At the optB88-vdW level, Al2 Ga1 In1 N6 Sc2 [C2] (remark: doubtful: it includes the strain energy of another functional's geometry) shows an energy of mixing from ScInAlN3 and ScGaAlN3 in the Imm2 structure of 8.409 meV/atom.